DFT results

## orthorhombic Ti2NbCo6Ga3 in Immm
DFT-LDA results
remark: doubtful: it includes the strain energy of another functional's geometry
energy of mixing from TiCo2Ga and NbCo2Ga in the Fm-3m structure: 4.631 meV/atom

## orthorhombic TiNb2Co6Ga3 in Immm
DFT (PBEsol) results
energy of mixing from TiCo2Ga and NbCo2Ga in the Fm-3m structure: 2.847 meV/atom
Poisson's ratio (Hill average): 0.313
longitudinal speed of sound in a polycrystal: 6.132 km/s
transverse speed of sound in a polycrystal: 3.200 km/s
elastic Debye temperature: 459.7 K